compound & symmetry & case & theory & result \\
\hline
theta-CuAl$_{2}$ & - & +3% (001) biaxial strain & DFT-PBEsol & strain along the (001) plane normal -1.702 % \\
NaTl-type GaLi & - & with the lattice vectors of LiAl & DFT (LDA) & electronic DOS in a window of about ±0.2 eV centered on the Fermi energy 0.185 states/eV per atom; mean magnitude of the group velocity on the Fermi surface 5.913 10⁵ m/s \\
Zr$_{5}$CN$_{4}$ & R$\bar{3}$m & +1.6% (10$\bar{1}$0) biaxial strain & DFT-PBEsol & electronic DOS in a window of about ±0.2 eV centered on the Fermi energy 0.329 states/eV per atom; strain energy 8.861 meV per atom; average in-plane stress (tensile positive) 7.425 GPa \\
zinc chloride & - & 2D sheet & WC & harmonic mean of the directional hole effective masses 1.138 mₑ; average in-plane Young's modulus of the sheet 40.90 N/m \\